{"compound": "InGaZnO4 (amorphous, quench rate = 270 K/ps)", "system": "O atom (bonded to 2 Ga and 1 Zn at 1.86 to 1.96 Å), undefected host, quenched structure no. 1", "method": "LAK on r²SCAN geometries", "remark": "such values missed their lab check; a learned potential made the glass", "C_Q (e²qQ/h) of ¹⁷O [MHz]": 5.12}